Computed values

1. CsCuF3 (space group P4/mbm), (101) surface, 8.4 Å film: r²SCAN+D3(BJ) electron affinity χ 5.1 eV
2. K4BeP2 (space group R-3m), (11-20) surface, 11.0 Å film: WC IP 2.5 eV
3. CsBr3 (space group R-3m), (11-20) surface plane, 12.8 Å film: DFT-r2SCAN electron affinity χ 4.3 eV
4. Al2AgAu2Ca (space group P-3m1), (11-20) surface plane, 11.1 Å film: DFT-PBEsol work function φ 4.3 eV